Simulation summary

According to transition-state theory on r²SCAN-D4//PBE0-D3(BJ), the gas-phase reaction Zr(OEt)4 → Zr(OH)(OEt)3 + C2H4 (remark: not checked against measurements) has a log10 of the high-pressure rate constant in s⁻¹ (200 °C) of -14.3, a log10 of the high-pressure rate constant in s⁻¹ (300 °C) of -9.3 and a log10 of the high-pressure rate constant in s⁻¹ (400 °C) of -5.7.